Simulation summary

DFT-PBE predicts that a Sn-on-In substitution (site 2 of 6) in monoclinic In8TeSeS6 [Cm] (with 6.25% tin) has a cell parameter a of 9.536 angstrom, a lattice parameter b of 8.185 angstrom, a lattice constant c of 12.00 angstrom, a mean distance between the dopant and its 4 nearest neighbours of 2.828 angstrom and a ΔV/V (per-atom volumes) of -3.139 %.
PET-OMat-S (machine-learned potential) gives a neutral Ca-on-Mg antisite in trigonal CaMg2As2 [P-3m1] (30-atom cell, chemical potentials of the pure elements) a defect formation energy of -0.22 eV.